{"formula": "AgCu3O4", "sg": "P-6m2", "xc": "r2SCAN", "maximum local magnetic moment [μ_B]": 0.96, "μ_0M [T]": 0.00, "min(E_non-FM) − E_FM [meV per magnetic atom]": -12}
{"formula": "Cd2Cu9Mg4O18Sb3", "sg": "C2/m", "xc": "HSE06", "calculated band gap [eV]": 2.03}
{"formula": "KMgTeCl", "sg": "P21/c", "xc": "DD-r2SCANH with spin-orbit coupling", "calculated band gap [eV]": 4.63}
{"formula": "GeSi (11-26)", "sg": "R-3m", "xc": "r2SCAN", "γ_surf [J/m2]": 1.30}
{"formula": "AlBO5Zn2", "sg": "Pbam", "xc": "r2SCAN", "crystallographic density D_x [g/cc]": 5.00, "signed distance to the hull of all other phases (positive above) [meV per atom]": 55, "cohesive energy [eV/atom]": 5.35}
{"formula": "LaMoN3", "sg": "R3c", "case": "neutral N vacancy", "xc": "r2SCAN", "ΔM_tot per vacancy [μ_B]": 0.97}
{"formula": "LiMnO4", "sg": "Cmcm", "case": "(112) surface", "xc": "HSE06, as a correction to r2SCAN+rVV10", "IP (HSE06) [eV]": 9.05, "EA (HSE06, most stable surface) [eV]": 6.46}
{"formula": "B20CaMo4Sn3Zr8 (0001)", "sg": "P-3m1", "xc": "the study of adsorption in HSE06+D4 (starting from r2SCAN's structures)", "energy change on hydrogen adsorption using the HSE06 hybrid functional with Grimme's D4 dispersion [eV]": 0.47, "energy of adsorption of CO from the D4-corrected HSE06 hybrid functional [eV]": -0.57, "HSE06+D4 adsorption energy difference ΔE_H* − ΔE_CO* [eV]": 1.04}
{"formula": "Ba3Nb4O12", "sg": "Im-3m", "xc": "r2SCAN", "shear modulus μ [GPa]": 115, "tensile modulus [GPa]": 287}
{"formula": "CuLa2O6Rh", "sg": "P21/c", "case": "neutral Cu monovacancy (VCu), Cu-rich growth conditions", "xc": "r2SCAN", "formation enthalpy [eV]": 1.98}
{"formula": "AgInZrF8", "sg": "P-1", "case": "(100) surface", "xc": "r2SCAN", "γ_surf [J/m2]": 0.46}
{"formula": "In19Se18", "sg": "P-6m2", "xc": "r2SCAN+rVV10", "total magnetic moment per atom [μ_B/atom]": 0.00}